{"formula": "SiO2(101) in the α-cristobalite structure, with 2.4 trimethylsilyl ether (OSiMe3) groups and 2.4 OH per nm²", "case": "reaction O-H* + AlMe3 → O-AlMe2* + CH4 (first ligand exchange), 1.63 nm² cell", "xc": "r²SCAN+rVV10", "remark": "charges from the smooth valence density", "net charge on the reacting O atom from Bader analysis of the transition state [e]": -1.55, "net charge on the reacting H atom from Bader analysis of the transition state [e]": 0.54, "net charge on the reacting Al atom from Bader analysis of the transition state [e]": 2.32, "net charge on the reacting C atom from Bader analysis of the transition state [e]": -0.73}